Computed values

Within G0W0+BSE, BaGeAs2O8 [C2/m] (under biaxial strain of -1% in the (001) plane) is found to have an E_b (lowest direct exciton) of 0.752 eV, an energy of the lowest optically active exciton of 5.413 eV and a n_BSE(589 nm) of 1.801.
Within DFT (LDA), W2Au3Zn [P4/mmm] is found to have an atomic volume of 15 Å3/atom.
Mg2RhAl2In [C2/m] was studied in DFT (r2SCAN), where its mean Al–neighbor distance (12 nearest neighbors) equals 2.907 Å and its mean In–neighbor distance (12 nearest neighbors) equals 2.921 Å.
Hf2Ti2Se5S3 [P1] was studied in rVV10, where its formation enthalpy equals -1.3 eV atom⁻¹.